First-principles data

compound & system & functional & remark & result \\
\hline
monolayer H-MoTe2 on a polar monolayer of α-In2Se3 & 2×2 on √3×√3 cells, rotated by 30°, the polar layer strained to fit, the polar layer's dipole away from H-MoTe2, which lies on its sixfold side & rev-vdW-DF2 & not checked against measurements; rough, as the gap is nearly or fully closed & binding energy per area between adjacent layers 17.03 meV/Å²; vertical separation between the closest atomic planes of neighboring layers 3.480 Å \\
180°-twisted (antiparallel) SnS2 bilayer whose stacking slides from AbC AcB to AbC BaC & with -4% biaxial strain applied, stacking notation starts at the bottom, capitals mark anions & LDA & not checked against measurements; the LDA lacks long-range dispersion & binding energy per area between adjacent layers 10.27 meV/Å² \\
4-layer stack of InSe in AbbA BaaB AbbA BaaB stacking & site letters run upward through the stack, cations lowercase and anions uppercase & r²SCAN+rVV10 & not checked against measurements & areal binding energy per interlayer interface 14.82 meV/Å²; change in electrostatic potential from the bottom vacuum to the top vacuum 0.0 mV; out-of-plane dipole moment per unit area P_2D (positive upward) 0.000 pC/m \\
5-layer WS2 with AbA BcB AbA BaB AbA stacking & site letters run upward through the stack, cations lowercase and anions uppercase & LDA & not checked against measurements; the LDA lacks long-range dispersion & areal binding energy per interlayer interface 12.38 meV/Å² \\
bilayer of WSSe (Se-W-S from the bottom) on MoSe2 sliding from AbA BaB to AbA CbC stacking & stacking listed bottom to top, anions in uppercase, layers strained to a common in-plane lattice constant & LDA & not checked against measurements; the LDA lacks long-range dispersion & interlayer binding energy for AbA BaB stacking 13.61 meV/Å² \\
an antiparallel bilayer of MoSe2 on WSe2 sliding from AbA BaB to AbA CbC stacking & sites lettered from the bottom, anions in capitals, strained to a common lattice & optB86b-vdW & not checked against measurements; sensitive to the choice of valence shells & interlayer binding energy for AbA BaB stacking 25.22 meV/Å²; interlayer slip barrier from AbA BaB stacking 27.66 meV per unit cell; sliding energy barrier per unit area from AbA BaB stacking 2.944 meV/Å²; energy barrier E_b for sliding away from the AbA CbC registry 3.96 meV per unit cell; maximum interlayer shear stress for sliding out of AbA BaB stacking 613 MPa \\
vertical stack of monolayer WS2 (top) and polar monolayer CuGaP2Se6 (bottom) & (2×2) on (1×1), polar sheet strained to be commensurate, its out-of-plane polarisation away from the WS2 stacked on its non-Cu side & rev-vdW-DF2 & not checked against measurements & binding energy per area between adjacent layers 17.34 meV/Å²; vertical separation between the closest atomic planes of neighboring layers 3.360 Å; electrostatic potential offset of the upper vacuum from the lower vacuum -0.350 V \\
bilayer of α-In2Se3-type Ga2Se3 (fourfold side up) on α-In2Se3-type Ga2Se3 (fourfold side down) sliding from AbBcA BaCcB to AbBcA CbAaC stacking & site letters run upward through the stack, cations lowercase and anions uppercase & rev-vdW-DF2 & not checked against measurements; sensitive to the choice of valence shells & binding energy per area between adjacent layers 17.54 meV/Å²; theoretical shear strength for interlayer slip 333 MPa \\
a stack of MoS2, WS2 and WS2 (bottom to top) in AbA CaC BcB stacking & sites lettered from the bottom, anions in capitals, strained to a common lattice & LDA & not checked against measurements; the LDA lacks long-range dispersion & areal binding energy per interlayer interface 12.27 meV/Å² \\
α-In2Se3 bilayer with outward-facing fourfold-coordinated sides along the AbBcA BaCcB → AbBcA CbAaC sliding path & with -2% biaxial strain applied, stacking notation starts at the bottom, capitals mark anions & rev-vdW-DF2 & not checked against measurements; a layer's own planes slip at some shifts, so it may keep its form only by symmetry; sensitive to the choice of valence shells & binding energy per area between adjacent layers 17.28 meV/Å²; theoretical shear strength for interlayer slip 338 MPa \\
4-layer MoS2 slab with the stacking sequence AbA CaC BcB CbC & site letters run upward through the stack, cations lowercase and anions uppercase & r²SCAN+rVV10 & not checked against measurements & areal binding energy per interlayer interface 22.12 meV/Å²; change in electrostatic potential from the bottom vacuum to the top vacuum 111.9 mV; out-of-plane dipole moment per unit area P_2D (positive upward) 0.991 pC/m \\
a 4-layer stack of WSe2 in AbA BcB CaC BcB stacking & sites lettered from the bottom, anions in capitals & LDA & not checked against measurements; the LDA lacks long-range dispersion & areal binding energy per interlayer interface 12.47 meV/Å² \\
parallel-stacked heterobilayer of PtSe2 on ZrS2 switched from AbC AbC to AbC BcA by interlayer sliding & stacking listed bottom to top, anions in uppercase, layers strained to a common in-plane lattice constant & rev-vdW-DF2 & not checked against measurements; sensitive to the choice of valence shells & interlayer binding energy (in AbC AbC stacking) 20.14 meV/Å²; sliding barrier (out of AbC AbC stacking) 31.96 meV per unit cell; sliding barrier per area (out of AbC AbC stacking) 2.717 meV/Å²; sliding barrier (out of AbC BcA stacking) 6.64 meV per unit cell; peak interlayer shear stress (out of AbC AbC stacking) 555 MPa \\
monolayer BN on a polar monolayer of CuInP2Se6 & √7×√7 on 1×1 cells, rotated by 19°, the polar layer strained to fit, the polar layer's dipole away from BN, which lies on its side without the Cu & optB86b-vdW & not checked against measurements & binding energy per area between adjacent layers 18.24 meV/Å²; vertical separation between the closest atomic planes of neighboring layers 3.440 Å; electrostatic potential offset of the upper vacuum from the lower vacuum -0.142 V \\
an antiparallel bilayer of SnSe2 on GaSe sliding from AbbA BaC to AbbA CbA stacking & sites lettered from the bottom, anions in capitals, strained to a common lattice & rev-vdW-DF2 & not checked against measurements; sensitive to the choice of valence shells & interlayer binding energy (in AbbA CbA stacking) 16.99 meV/Å²; sliding barrier (out of AbbA CbA stacking) 21.67 meV per unit cell; sliding barrier per area (out of AbbA CbA stacking) 1.725 meV/Å²; sliding barrier (out of AbbA BaC stacking) 12.52 meV per unit cell; peak interlayer shear stress (out of AbbA CbA stacking) 365 MPa \\
5-layer stack of BN in Ab Ca Ac Cb Bc stacking & site letters run upward through the stack, cations lowercase and anions uppercase & r²SCAN+rVV10 & not checked against measurements & areal binding energy per interlayer interface 21.44 meV/Å²; change in electrostatic potential from the bottom vacuum to the top vacuum 4.7 mV; out-of-plane dipole moment per unit area P_2D (positive upward) 0.042 pC/m \\
180°-twisted (antiparallel) PtS2 bilayer whose stacking slides from AbC AcB to AbC BaC & with +2% biaxial strain applied, stacking notation starts at the bottom, capitals mark anions & rev-vdW-DF2 & not checked against measurements; sensitive to the choice of valence shells & binding energy per area between adjacent layers 21.22 meV/Å²; barrier height along the sliding path 27.53 meV per unit cell; interlayer sliding barrier per unit area 2.429 meV/Å²; theoretical shear strength for interlayer slip 590 MPa \\
parallel bilayer heterostructure with the top SnS2 layer translated over the bottom GaS layer from AbbA BcA to AbbA CaB stacking & stacking listed bottom to top, anions in uppercase, layers strained to a common in-plane lattice constant & LDA & not checked against measurements; the LDA lacks long-range dispersion & interlayer binding energy (in AbbA BcA stacking) 9.40 meV/Å² \\
parallel bilayer of Bi2Se3 on InSe sliding from AbbA BcAbC to AbbA CaBcA stacking & stacking listed bottom to top, anions in uppercase, layers strained to a common in-plane lattice constant & optB86b-vdW & not checked against measurements; sensitive to the choice of valence shells & interlayer binding energy (in AbbA CaBcA stacking) 20.30 meV/Å²; sliding barrier (out of AbbA CaBcA stacking) 25.04 meV per unit cell; sliding barrier per area (out of AbbA CaBcA stacking) 1.735 meV/Å²; sliding barrier (out of AbbA BcAbC stacking) 20.92 meV per unit cell; peak interlayer shear stress (out of AbbA CaBcA stacking) 363 MPa \\
monolayer GaSe-type AlS on a polar monolayer of CuInP2S6 & √3×√3 on 1×1 cells, rotated by 30°, the polar layer strained to fit, the polar layer's dipole away from GaSe-type AlS, which lies on its side without the Cu & r²SCAN+rVV10 & not checked against measurements & binding energy per area between adjacent layers 14.75 meV/Å²; vertical separation between the closest atomic planes of neighboring layers 3.250 Å; electrostatic potential offset of the upper vacuum from the lower vacuum -0.475 V; electron transfer from the polar layer to GaSe-type AlS -0.17 ×10¹² cm⁻² \\
3-layer stack of H-MoTe2 in AbA BcB CbC stacking & site letters run upward through the stack, cations lowercase and anions uppercase & LDA & not checked against measurements; the LDA lacks long-range dispersion & areal binding energy per interlayer interface 14.63 meV/Å² \\
180°-twisted (antiparallel) HfSe2 bilayer whose stacking slides from AbC AcB to AbC BaC & with -2% biaxial strain applied, stacking notation starts at the bottom, capitals mark anions & optB86b-vdW & not checked against measurements; rough, as the gap is nearly or fully closed; sensitive to the choice of valence shells & binding energy per area between adjacent layers 22.12 meV/Å²; barrier height along the sliding path 12.57 meV per unit cell; interlayer sliding barrier per unit area 1.087 meV/Å²; theoretical shear strength for interlayer slip 259 MPa \\
antiparallel bilayer of CdBr2 on InSe sliding from AbbA BaC to AbbA CbA stacking & stacking listed bottom to top, anions in uppercase, layers strained to a common in-plane lattice constant & optB86b-vdW & not checked against measurements; sensitive to the choice of valence shells & interlayer binding energy (in AbbA CbA stacking) 16.94 meV/Å²; sliding barrier (out of AbbA CbA stacking) 17.79 meV per unit cell; sliding barrier per area (out of AbbA CbA stacking) 1.282 meV/Å²; sliding barrier (out of AbbA BaC stacking) 14.75 meV per unit cell; peak interlayer shear stress (out of AbbA CbA stacking) 276 MPa \\
a 5-layer stack of GaS in AbbA CaaC AbbA CaaC AbbA stacking & sites lettered from the bottom, anions in capitals & LDA & not checked against measurements; the LDA lacks long-range dispersion & areal binding energy per interlayer interface 8.46 meV/Å² \\
antiparallel bilayer of SnS2 on H-MoTe2 sliding from AbA BaC to AbA CbA stacking & stacking listed bottom to top, anions in uppercase, layers strained to a common in-plane lattice constant & optB86b-vdW & not checked against measurements; rough, as the gap is nearly or fully closed; sensitive to the choice of valence shells & interlayer binding energy for AbA BaC stacking 23.38 meV/Å²; interlayer slip barrier from AbA BaC stacking 25.08 meV per unit cell; sliding energy barrier per unit area from AbA BaC stacking 2.250 meV/Å²; sliding barrier (out of AbA CbA stacking) 18.12 meV per unit cell; maximum interlayer shear stress for sliding out of AbA BaC stacking 529 MPa \\
antiparallel bilayer of H-WTe2 on H-MoTe2 sliding from AbA BaB to AbA CbC stacking & stacking listed bottom to top, anions in uppercase, layers strained to a common in-plane lattice constant & rev-vdW-DF2 & not checked against measurements; sensitive to the choice of valence shells & interlayer binding energy for AbA BaB stacking 23.97 meV/Å²; interlayer slip barrier from AbA BaB stacking 49.29 meV per unit cell; sliding energy barrier per unit area from AbA BaB stacking 4.576 meV/Å²; energy barrier E_b for sliding away from the AbA CbC registry 2.54 meV per unit cell; maximum interlayer shear stress for sliding out of AbA BaB stacking 835 MPa \\
monolayer MoSe2 on a polar monolayer of α-In2Se3-type In2S3 & 2×2 on √3×√3 cells, rotated by 30°, the polar layer strained to fit, the polar layer's dipole away from MoSe2, which lies on its sixfold side & optB86b-vdW & not checked against measurements; rough, as the gap is nearly or fully closed & binding energy per area between adjacent layers 19.19 meV/Å²; vertical separation between the closest atomic planes of neighboring layers 3.320 Å \\
bilayer of H-WSTe (Te-W-S from the bottom) on MoSe2 sliding from AbA BaB to AbA CbC stacking & stacking listed bottom to top, anions in uppercase, layers strained to a common in-plane lattice constant & rev-vdW-DF2 & not checked against measurements; sensitive to the choice of valence shells & interlayer binding energy for AbA BaB stacking 24.56 meV/Å²; interlayer slip barrier from AbA BaB stacking 42.23 meV per unit cell; sliding energy barrier per unit area from AbA BaB stacking 4.424 meV/Å²; energy barrier E_b for sliding away from the AbA CbC registry 1.16 meV per unit cell; maximum interlayer shear stress for sliding out of AbA BaB stacking 823 MPa \\
stack of α-In2Se3-type In2S3 (fourfold side up), α-In2Se3-type In2S3 (fourfold side down) and α-In2Se3-type In2S3 (fourfold side down) (bottom to top) in AcBbA BaAcB AbBcA stacking & site letters run upward through the stack, cations lowercase and anions uppercase & optB86b-vdW & not checked against measurements; rough, as the gap is nearly or fully closed & areal binding energy per interlayer interface 19.31 meV/Å²; change in electrostatic potential from the bottom vacuum to the top vacuum -1022.7 mV; out-of-plane dipole moment per unit area P_2D (positive upward) -9.055 pC/m \\
parallel-aligned MoSe2 bilayer undergoing in-plane interlayer translation from AbA BcB to AbA CaC registry & with +4% biaxial strain applied, stacking notation starts at the bottom, capitals mark anions & optB86b-vdW & not checked against measurements; sensitive to the choice of valence shells & binding energy per area between adjacent layers 24.63 meV/Å²; barrier height along the sliding path 20.18 meV per unit cell; interlayer sliding barrier per unit area 1.989 meV/Å²; theoretical shear strength for interlayer slip 510 MPa \\
monolayer GaSe-type AlTe on a polar monolayer of α-In2Se3 & 1×1 on 1×1 cells, the polar layer strained to fit, the polar layer's dipole away from GaSe-type AlTe, which lies on its sixfold side & rev-vdW-DF2 & not checked against measurements & binding energy per area between adjacent layers 18.36 meV/Å²; vertical separation between the closest atomic planes of neighboring layers 3.080 Å; electrostatic potential offset of the upper vacuum from the lower vacuum -0.701 V \\
monolayer PtS2 on a polar monolayer of α-In2Se3-type Ga2S3 & 1×1 on 1×1 cells, the polar layer strained to fit, the polar layer's dipole away from PtS2, which lies on its sixfold side & r²SCAN+rVV10 & not checked against measurements & binding energy per area between adjacent layers 17.98 meV/Å²; vertical separation between the closest atomic planes of neighboring layers 3.030 Å; electrostatic potential offset of the upper vacuum from the lower vacuum -1.777 V; sheet density of electrons donated to PtS2 by the polar layer 4.05 ×10¹² cm⁻² \\